We ran mBEEF on Be4 S5 Zn1 (I-4m2) (remark: doubtful: it includes the strain energy of another functional's geometry) and found that its formation energy per atom is -1.1 eV/atom.
We ran r²SCAN on Fe2 Hf3 Ni1 (I4/mmm) (I4/mmm ordered phase, 67% dissimilar pairs) and found that its formation energy per atom is -0.2 eV/atom.
When Cu6 S5 Se1 (C222) is calculated with r²SCAN, the formation energy per atom is -0.3 eV/atom.
We ran MACE-MPA-0 (machine-learned potential) on Cd1 O4 Rb2 Ti1 (I-4) and found that its formation energy per atom is -2.2 eV/atom.
When Lu3RuGa2Zn3 (P-62m) is calculated with r2SCAN+SOC, the formation energy per atom is -0.5 eV/atom.
We ran r2SCAN+rVV10 on Cu5 Ni1 (R32) and found that its formation energy per atom is 0.0 eV/atom.
We ran rMS-RPBEl on Ni1 Pd1 Ta1 (Pmmn) (remark: doubtful: it includes the strain energy of another functional's geometry) and found that its formation energy per atom is -0.4 eV/atom.
We ran rSCAN on TaSe2 (P21/c) (remark: doubtful: it includes the strain energy of another functional's geometry) and found that its formation energy per atom is -0.8 eV/atom.